Q: What does B3LYP-D4/C-PCM give for the third transition state in the aqueous cleavage of the Si-O bond of SiF3-OSi(OH)F2 (a cluster model of SiO2) by F⁻ (3 further explicit waters, etchant at 1 mol/L, associative path; at this point: H transfer)?
A: The Si-O distance (bond to the leaving group) is 1.969 Å and the magnitude of the imaginary frequency is 500 cm-1.

Q: What does B3LYP-D4/C-PCM give for the first intermediate in the aqueous cleavage of the Si-O bond of SiF3-OSi(NH2)3 (a cluster model of silicon oxynitride) by HF (3 further explicit waters, etchant at 1 mol/L, associative path; at this point: adduct)?
A: The Si-O distance (bond to the leaving group) is 1.632 Å.